DFT results

We ran PBEsol on a neutral O vacancy (next to 2 Al and 1 Ga) in Na2GaAlO4 (space group C2/m) (32-atom cell, from the pure elements) and found that its ΔEf is 6.03 eV.
When a neutral vacancy on the tantalum sublattice (V(Ta)) in TaNb2N3 (space group P-6m2, #187) (24 atoms per supercell, pure elements as reference) is calculated with PBEsol, the ΔEf is 4.07 eV.
We ran PBEsol on a neutral Sb vacancy (site 3 of 6) in InGa2Sb3 (space group P1) (24-atom cell, from the pure elements) and found that its ΔEf is 1.74 eV.
We ran PBE on a neutral Ge vacancy in MgGeNSb (space group P3m1) (36-atom cell, from the pure elements) (remark: doubtful: it includes the strain energy of another functional's geometry) and found that its ΔEf is 1.04 eV.
When a neutral vacancy on the silicon sublattice (V(Si)) in SiGe (space group Cmc21, #36) ((10-10) biaxial strain ε = +2.4%, 32-atom cell, Ge-rich limit) is calculated with PW91 (remark: doubtful: it includes the strain energy of another functional's geometry), the ΔEf is 2.57 eV.
When neutral boron in an interstitial position (B(i)) in LiPt6Zn (space group P4/mmm, #123) (32 atoms per supercell, pure elements as reference) is calculated with r2SCAN (remark: doubtful: it includes the strain energy of another functional's geometry), the ΔEf is 0.84 eV.
When a neutral vacancy on the tantalum sublattice (V(Ta)) (site 1 of 2) in TaSi2C3 (space group P3m1, #156) (48 atoms per supercell, pure elements as reference) is calculated with WC (remark: doubtful: it includes the strain energy of another functional's geometry), the ΔEf is 3.95 eV.
When a neutral Fe vacancy in NbFeSb (space group F-43m) (24-atom cell, from the pure elements) is calculated with r2SCAN, the ΔEf is 2.51 eV.
When a neutral O interstitial in KInS2 (space group R-3m) (28-atom cell, from the pure elements) is calculated with SevenNet-l3i5 (machine-learned potential), the ΔEf is -0.73 eV.
We ran MACE-MPA-0 (machine-learned potential) on a neutral vacancy on the yttrium sublattice (V(Y)) in YScFe4 (space group F-43m, #216) (24 atoms per supercell, pure elements as reference) and found that its ΔEf is 2.44 eV.
We ran PBE on a neutral vacancy on the indium sublattice (V(In)) in InGaN2 (space group P3m1, #156) (biaxially strained by -1% in the (0001) plane (ordered-cell indices), supercell of 36 atoms, chemical potentials of the pure elements) and found that its ΔEf is 5.54 eV.
We ran LDA on a neutral vacancy on the cadmium sublattice (V(Cd)) in hexagonal CdS (36-atom host supercell, Cd-rich regime) (remark: doubtful: it includes the strain energy of another functional's geometry) and found that its ΔEf is 4.33 eV.
We ran r2SCAN on neutral carbon in an interstitial position (C(i)) in NiAl7 (space group C2/m, #12) (32 atoms per supercell, pure elements as reference) (remark: doubtful: it includes the strain energy of another functional's geometry) and found that its ΔEf is 1.27 eV.
When a neutral vacancy on the indium sublattice (V(In)) in CuPt-type InAlP2 (28 atoms per supercell, pure elements as reference) is calculated with PBE, the ΔEf is 3.90 eV.
When a neutral vacancy on the tantalum sublattice (V(Ta)) in ilmenite-type LiTaO3 (space group R-3, #148) (40 atoms per supercell, pure elements as reference) is calculated with PET-OMat-S (machine-learned potential), the ΔEf is 16.22 eV.
When neutral antisite sodium on the cadmium sublattice (Na(Cd)) in NaScHgCd (space group P4mm, #99) (32 atoms per supercell, pure elements as reference) is calculated with PBE (remark: doubtful: it includes the strain energy of another functional's geometry), the ΔEf is 0.79 eV.